DFT results

PBEsol run on NaBa7(O2)8 [I4mm] (remark: the magnetic order is undecided) finished: net moment = 0.04 μB/atom